Calculated properties

- Langmuir–Hinshelwood step SiH4* + I* → SiH3* + HI* on I-precovered (5.9 I per nm²), Si-terminated Mo3Si(110), 1.35 nm² cell: harmonic transition-state theory on rev-vdW-DF2 (remark: this method missed its lab check on clean surfaces' barriers; an adsorbed state may be short-lived) log10(k_rev/s⁻¹) at 300 °C, per site at unit coverages 6.1
- cubic ordered AlSb0.125As0.875 (No. 216), Zn interstitial, an ordered alloy: r2SCAN (remark: this charge state isn't settled) nearest-neighbour Zn–As distance, charge state +2 2.50 Å, nearest-neighbour Zn–As distance, charge state +1 2.54 Å, nearest-neighbour Zn–Al distance, charge state 0 2.56 Å